- Cd₆S₄SeTe [Cm]: PET-OMat-S (machine-learned potential) heat of formation -0.59 eV atom⁻¹
- RuPd₃GeSi₃ [R3]: DFT-LDA (remark: doubtful: it includes the strain energy of another functional's geometry) heat of formation -0.49 eV atom⁻¹
- P₂Se [P3̄m1]: r²SCAN+rVV10 heat of formation 0.10 eV atom⁻¹
- MgSnF6 [Fm-3m]: SCAN (remark: doubtful: it includes the strain energy of another functional's geometry) heat of formation -3.14 eV atom⁻¹
- Ta₂PtSi₂ [Immm]: DFT-LDA (remark: doubtful: it includes the strain energy of another functional's geometry) heat of formation -0.65 eV atom⁻¹
- Sc₃RuRh₂Ga₃ [P6̄2m]: DFT-LDA (remark: doubtful: it includes the strain energy of another functional's geometry) heat of formation -0.81 eV atom⁻¹
- MnPtAl [P6₃/mmc]: r2SCAN meta-GGA heat of formation -0.85 eV atom⁻¹
- CSi₄ [Imm2]: TPSS (remark: doubtful: it includes the strain energy of another functional's geometry) heat of formation 0.13 eV atom⁻¹
- Ni4CuAgIn6 [P2/m]: r2SCAN meta-GGA heat of formation -0.14 eV atom⁻¹
- NaUO₄ [R3̄m]: DFT-LDA heat of formation -2.68 eV atom⁻¹
- Y₂VAsO₈ [I4̄]: SCAN heat of formation -3.03 eV atom⁻¹
- HfCoGe [Pnma]: SevenNet-l3i5 (machine-learned potential) heat of formation -0.70 eV atom⁻¹
- Zn₂Co₂CuO₅ [Amm2]: DFT (PBEsol) heat of formation -0.75 eV atom⁻¹
- NiAu₃In [I4mm]: DFT (PBEsol) heat of formation -0.01 eV atom⁻¹
- C₄₈H₂₀I₄ [P1̄]: DFT-LDA heat of formation 0.04 eV atom⁻¹
- ScCu5 [F-43m]: r²SCAN+SOC heat of formation -0.17 eV atom⁻¹
- TlKS [Pnma]: MS-PBEl heat of formation -0.71 eV atom⁻¹
- antiperovskite Sr₃SnO [Pm3̄m]: optB88-vdW heat of formation -1.82 eV atom⁻¹
- PbCdSTe [R3m]: AM05 (remark: doubtful: it includes the strain energy of another functional's geometry) heat of formation -0.41 eV atom⁻¹
- Sn₃Zn₂Te₅ [R3̄m]: HSE06 hybrid DFT (remark: doubtful: it includes the strain energy of another functional's geometry) heat of formation -0.25 eV atom⁻¹
- LaMn₂SiN [Cmcm]: WC (remark: doubtful: it includes the strain energy of another functional's geometry) heat of formation -0.86 eV atom⁻¹
- AgGe₂As₃ [Cc]: DFT (PBEsol) heat of formation 0.06 eV atom⁻¹
- CePt₂Zn₃ [P6/mmm]: DFT (PBEsol) heat of formation -0.64 eV atom⁻¹
- MnBSn [P2₁/m]: HSE06 hybrid DFT (remark: doubtful: the cells may be in different spin or electronic states, so their differences needn't come from the stated change) heat of formation 0.88 eV atom⁻¹
- ordered PbS₀.₄Te₀.₆ [R3̄m]: DFT (PBEsol) heat of formation -0.43 eV atom⁻¹
- K₃CuS₂ [I4₁/amd]: HSE06 hybrid DFT (remark: doubtful: it includes the strain energy of another functional's geometry) heat of formation -1.00 eV atom⁻¹
- Sr₂ZnGa [R3m]: PET-OMat-S (machine-learned potential) heat of formation -0.28 eV atom⁻¹
- Cd3Zn3S2Se4 [P3m1]: DFT (PBEsol) heat of formation -0.62 eV atom⁻¹
- VSnS₂Se₂ [P3̄m1]: rev-vdW-DF2 heat of formation -0.57 eV atom⁻¹
- Ba₂LuGaAu₂Te₆ [C2/m]: DFT-LDA (remark: doubtful: it includes the strain energy of another functional's geometry) heat of formation -0.90 eV atom⁻¹
- CuGaSi₂O₆ [R3]: HSE06 hybrid DFT heat of formation -2.12 eV atom⁻¹
- Ca₅O₄Se [C2/m]: r2SCAN meta-GGA heat of formation -2.91 eV atom⁻¹